Task: estimate the transition-state theory on r2SCAN+rVV10 result for the reaction [C4H9S]* + ZrCl4 → Cl* + [C4H9S]ZrCl3 at a full inhibitor layer of butanethiol (bound by BuSH + OH* → C4H9S* + H2O; 3.3 per nm²), less one molecule per cell, on amorphous HfO2 with 6.7 OH per nm² (1.19 nm² cell, gas at 10 Pa) (remark: not checked against measurements; from a constrained structure, not a true saddle; one patch of a glass that a learned potential made; with estimated vibrations).
Answer: log10 of the prefactor of the reaction from the adsorbed state in s⁻¹ (250 °C) 13.1 and log10 of the rate constant of the reaction from the adsorbed state in s⁻¹ (250 °C) 7.9

Task: estimate the HSE06-D3(BJ)//r2SCAN+rVV10 result for the reaction O-H* + Hf(NMe2)4 → O-Hf(NMe2)3* + HNMe2 (Hf(NMe2)4 = tetrakis(dimethylamido)hafnium) at a full inhibitor layer of (dimethylamino)dimethyl(octyl)silane (bound by SiMe2(nOct)(NMe2) + H* → SiC10H23* + C2H7N; 2.8 per nm²), less one molecule per cell, on amorphous SiO2 with 4.1 OH per nm² (1.45 nm² cell) (remark: not checked against measurements; one patch of a glass that a learned potential made; the reference layer relaxed to a lower form; the slab has a lower form).
Answer: transition-state energy (relative to the separated reactants) -0.09 eV, activation barrier (from the adsorbed state) 0.76 eV, reaction energy (from the separated reactants to the adsorbed products) -1.21 eV and reaction energy (from the separated reactants to the separated products) -0.87 eV

Q: What does transition-state theory on r2SCAN+rVV10 give for the reaction HfI4 → HfI3* + I* at a full inhibitor layer of aniline (bound by aniline → C6H6N* + ½ H2; 2.7 per nm²), less one molecule per cell, on W (110), bare (1.48 nm² slab cell, gas phase at 10 Pa) (remark: not checked against measurements; other bonds change too; with estimated vibrations)?
A: The log10 of the net rate per site in s⁻¹, ignoring competing reactions (150 °C) is 3.8, the log10 of the net rate per site in s⁻¹, ignoring competing reactions (250 °C) is 3.9 and the log10 of the net rate per site in s⁻¹, ignoring competing reactions (350 °C) is 3.9.

Q: What does rev-vdW-DF2//r2SCAN+rVV10 give for the reaction O-H* + CoCp(CO)2 → O-Co(CO)2* + CpH (CoCp(CO)2 = dicarbonyl(cyclopentadienyl)cobalt) on TiN(111) with a full monolayer of O at the next-layer N lattice sites and 1/3 ML H bonded to O (simulation cell cross-section 0.93 nm²) (remark: not checked against measurements; a structure isn't fully relaxed)?
A: The reaction energy (from the separated reactants to the adsorbed products) is 0.20 eV and the desorption energy of the gaseous product is 0.90 eV.

Q: What does optB88-vdW//r2SCAN+rVV10 give for the reaction Co(CO)3(NO) → Co(CO)2(NO)* + CO* at a full inhibitor layer of (dimethylamino)trimethylsilane (bound by SiMe3(NMe2) → SiC5H14N* + ½ H2; 1.9 per nm²) on Ru (0001), bare (simulation cell cross-section 1.57 nm²) (remark: not checked against measurements; the inhibitors move aside, over an unknown barrier)?
A: The reaction energy (from the separated reactants to the adsorbed products) is -3.07 eV.